Computed values

With r2SCAN+rVV10 with HSE06 band edges, we obtain for Ni(001) on top of trigonal boria-type B₂O₃(011̄1) a barrier height Φ_Bn of 3.36 eV.
With r2SCAN with HSE06 band edges, we obtain for FeZn₁₃/Si(110) (remark: this method failed its lab check) a barrier height Φ_Bn of 0.42 eV and a barrier height Φ_Bp of 0.70 eV.
Calculations on OsB₂/ZnO(0001̄) with r2SCAN with HSE06 band edges (remark: this method failed its lab check) yield a barrier height Φ_Bn of 0.07 eV and a barrier height Φ_Bp of 2.42 eV.
With r2SCAN with HSE06 band edges, we obtain for PdGe/GaAs(001) (remark: this method failed a lab check: a barrier's change between two contacts on one III–V crystal; this method failed a lab check: a barrier's change between two nitrides or other such compounds on Si or Ge) a barrier height Φ_Bn of 0.67 eV and a barrier height Φ_Bp of 0.55 eV.
Calculations on Cu3Au(111) on Si3N4(10−10) (β-silicon nitride structure) with r2SCAN+rVV10 with HSE06 band edges yield a barrier height Φ_Bn of 3.48 eV.
Calculations on WSe₂ monolayer on a TaS₂ electrode with r2SCAN+rVV10 with HSE06 band edges (remark: this method failed a lab check: a barrier's change between two contacts, against spectra) yield a barrier height Φ_Bn of 1.908 eV and a barrier height Φ_Bp of -0.159 eV.
With r2SCAN+rVV10 with HSE06 band edges, we obtain for P6₃/mmc RhTe(101̄0) on a Pm3̄m KMgF₃(110) substrate (remark: this method failed a lab check: a barrier's change between two metals on one substrate) a barrier height Φ_Bn of 4.61 eV and a barrier height Φ_Bp of 5.19 eV.
Calculations on V₂Ga₅/AlGaAs₂(110) with r2SCAN with HSE06 band edges (remark: this method failed its lab check) yield a barrier height Φ_Bn of 0.96 eV and a barrier height Φ_Bp of 0.78 eV.
With r2SCAN with HSE06 band edges, we obtain for Ni₂Ga₃/Si(111) (remark: this method failed its lab check) a barrier height Φ_Bn of 0.55 eV and a barrier height Φ_Bp of 0.57 eV.
With r2SCAN+rVV10 with HSE06 band edges, we obtain for P6/mmm TiB2(10-11) on Pnma Sb2Se3(100) (remark: this method failed a lab check: a barrier's change between two metals on one substrate) a barrier height Φ_Bn of 0.47 eV and a barrier height Φ_Bp of 0.87 eV.
With r2SCAN+rVV10 with HSE06 band edges, we obtain for C2/m TaSb₂(101̄) on a R3m GeTe(112̄0) substrate (remark: this method failed a lab check: a barrier's change between two metals on one substrate) a barrier height Φ_Bn of 0.77 eV.
Calculations on (110)-oriented PtSi contact on (111)-oriented silicon, with tin substituted for silicon at the interface (2D concentration of 1.3×10¹⁴ atoms per cm²) with DFT-r2SCAN (remark: an idealized interface; this method failed its lab check) yield an n-type SBH of 0.36 eV and a Schottky barrier height for holes of 0.41 eV.